Computed values

formula	symmetry	case	functional	theoretical band gap [eV]	experiment
ZnSe	-	start: r²SCAN	GW (G0W0@r²SCAN)	2.78	band gap = 2.6 eV (cubic)
wurtzite ZnS	-	-	DD-RSH-CAM with spin-orbit coupling	4.12	band gap = 3.91 eV (2H, 2 K, gap at Gamma)
BeTe	No. 216	start: r²SCAN	GW (G0W0@r²SCAN)	3.26	band gap = 2.8 eV (indirect)
POCl2F	Pnma	-	r²SCAN+rVV10	5.58	-